Calculated properties

According to GW (G0W0 from PBE), cubic Rb2S has a calculated minimum direct band gap of 4.059 eV.